Q: What does HSE06 on r2SCAN geometries give for an In atom (bonded to 5 O and 1 H; to 5 O without the defect; 2.08 Å from the defect) at interstitial H (charge -1; as H on metal; nearest metals In at 2.1 Å, In at 2.1 Å, Zn at 2.7 Å, Ga at 2.7 Å and In at 2.7 Å) in amorphous InGaZnO4 (remark: such values missed their lab check, which had only other elements; a learned potential made the glass; usually not the lowest form at this charge; the sign means little, as η is near 1)?
A: The quadrupole coupling C_Q of ¹¹⁵In is -196 MHz.